Calculated properties

We ran DFT-PBEsol on cubic NaRb₃ (space group Fm3̄m, no. 225) (remark: doubtful) and found that its mixing energy relative to Rb and Na in the Im3̄m structure is 26.05 meV per atom.